Formula	Space group	Method	Heat of formation [eV per atom]
LiIn2Sb	P4/mmm	DFT-r2SCAN	-0.19
K2Sr2PbO5 (potassium strontium lead oxide)	C2/m	DFT-r2SCAN	-1.99
B3 BeSe	-	r2SCAN+rVV10	-0.94
Ba3Zr2S7 (barium zirconium sulfide)	I4/mmm	r2SCAN+rVV10	-2.21
Y-Au-Al compound YAuAl	Pnma	DFT-r2SCAN	-0.89
Pd-Hg-Zn compound Pd2HgZn	I4/mmm	DFT-r2SCAN	-0.36
Ba2PtGa	Amm2	DFT-PBE	-0.61
Na2ReNCl4	Imm2	rev-vdW-DF2	-1.10
CsRhAs (cesium rhodium arsenide)	P4/nmm	r2SCAN+rVV10	-0.61
CsBSe2	C2/c	DFT-r2SCAN	-0.79
KHgCl (potassium mercury chloride)	P4/nmm	r2SCAN+rVV10	-1.42
La-Sc-Al compound LaScAl	P63/mmc	DFT-PBE	-0.23
LiNbF6 (lithium niobium fluoride)	R-3	r2SCAN+rVV10	-3.40
SnGe2O6	P312	DFT-HSE06	-1.47
BaPtSb (barium platinum antimonide)	P-6m2	r2SCAN+rVV10	-1.07
Os2AlSi (osmium aluminum silicide)	P4/mmm	DFT-r2SCAN	-0.46